Simulation summary

Formula; Symmetry; System; Method; Remark; Result
alpha-Al2O3; R-3c; Li substitutional on Al, charge -1, spin 1/2, about C1 symmetry, nucleus: O with 3 Al at 1.87 to 2.01 Å, with the most spin; hybrid DFT (HSE06); -; "isotropic ¹⁷O hyperfine coupling a -51.9 MHz; axial ¹⁷O hyperfine coupling b (A∥ = a + 2b) -121 MHz; quadrupole coupling eQVzz/h of ¹⁷O -12.9 MHz; field-gradient asymmetry η 0.21; net spin on the atom (in its Voronoi cell) 0.776 electrons; net s spin on the atom (in its PAW sphere) 0.012 electrons"
monoclinic HfO2; P21/c; Al on Hf's site next to Sc on Hf's site, charge -1, spin 1/2, about C1 symmetry, nucleus: O with 1 Al at 1.87 Å, 1 Hf at 2.12 Å and 1 Sc at 2.76 Å, with the most spin; DD-PBE0 on HSE06 geometries; this charge is never the stable one; "isotropic ¹⁷O hyperfine coupling a -49.4 MHz; axial ¹⁷O hyperfine coupling b (A∥ = a + 2b) -96.7 MHz; quadrupole coupling eQVzz/h of ¹⁷O -10.4 MHz; net spin on the atom (in its Voronoi cell) 0.618 electrons"
hexagonal La2O3; P-3m1; Si on La's site next to interstitial H, charge +1, spin 1/2, about C1 symmetry, nucleus: O with 4 La at 2.32 to 2.43 Å, 4.6 Å from the atom with the most spin; PBEsol on HSE06 geometries; "this charge is never the stable one; probably depends on the cell's size"; "isotropic ¹⁷O hyperfine coupling a -0.26 MHz; axial ¹⁷O hyperfine coupling b (A∥ = a + 2b) -3.24 MHz; quadrupole coupling eQVzz/h of ¹⁷O 0.84 MHz; net spin on the atom (in its Voronoi cell) 0.068 electrons"
monoclinic ZrO2; P21/c; Cl substitutional on O neighboring a Sr substitutional on Zr, charge -2, spin 1/2, on the O site with 3 Zr at a mean 2.09 Å, about C1 symmetry, nucleus: O with 4 Zr at 2.14 to 2.30 Å, 3.75 Å from the atom with the most spin; r2SCAN on HSE06 geometries; in a test radical the isotropic part was over 25% off the all-electron value; "isotropic ¹⁷O hyperfine coupling a -2.59 MHz; axial ¹⁷O hyperfine coupling b (A∥ = a + 2b) -2.31 MHz"
zircon (ZrSiO4); -; H interstitial neighboring a H interstitial, charge +1, spin 1/2, about C1 symmetry, nucleus: O with 1 Si at 1.61 Å and 2 Zr at 2.17 to 2.20 Å, 2.17 Å from the atom with the most spin; DD-PBE0 on HSE06 geometries; this charge is never the stable one; "isotropic ¹⁷O hyperfine coupling a 4.84 MHz; axial ¹⁷O hyperfine coupling b (A∥ = a + 2b) -2.72 MHz; net spin on the atom (in its Voronoi cell) 0.049 electrons"
quartz (SiO2); P3221; Al substitutional on Si neighboring a S substitutional on O, charge +2, spin 1/2, about C1 symmetry, nucleus: O with 2 Si at 1.59 to 1.64 Å, 3.05 Å from the atom with the most spin; PBEsol on HSE06 geometries; -; "isotropic ¹⁷O hyperfine coupling a -8.00 MHz; axial ¹⁷O hyperfine coupling b (A∥ = a + 2b) -2.50 MHz; quadrupole coupling eQVzz/h of ¹⁷O -5.50 MHz; net spin on the atom (in its Voronoi cell) 0.017 electrons"
HfZrO4; Pc; Ti substitutional on Hf neighboring an Y substitutional on Zr, polar orthorhombic phase, Hf and Zr in alternate (001) planes, charge 0, spin 1/2, about C1 symmetry, nucleus: O with 1 Ti at 2.03 Å, 1 Hf at 2.11 Å, 1 O at 2.23 Å and 1 Y at 2.38 Å, with the most spin; hybrid DFT (HSE06); a lower, rearranged state exists; "isotropic ¹⁷O hyperfine coupling a -62.1 MHz; axial ¹⁷O hyperfine coupling b (A∥ = a + 2b) -78.4 MHz; quadrupole coupling eQVzz/h of ¹⁷O -7.53 MHz; field-gradient asymmetry η 0.37; net spin on the atom (in its Voronoi cell) 0.497 electrons; net s spin on the atom (in its PAW sphere) 0.011 electrons"
HfSiO4; I41/amd; Al on Si's site next to F on O's site, charge +1, spin 1/2, about C1 symmetry, nucleus: O with 1 Al at 1.79 Å and 2 Hf at 2.20 to 2.36 Å, with the most spin; PBEsol on HSE06 geometries; -; "isotropic ¹⁷O hyperfine coupling a -16.0 MHz; axial ¹⁷O hyperfine coupling b (A∥ = a + 2b) -63.5 MHz; quadrupole coupling eQVzz/h of ¹⁷O -5.92 MHz; net spin on the atom (in its Voronoi cell) 0.437 electrons"